formula; space group; method; mean distance from the Ba site to its 10 nearest neighbours [Å]
monoclinic BaC2; C2/c, monoclinic; r2SCAN; 3.155
BaScCuTe3; P21/m; r2SCAN; 3.618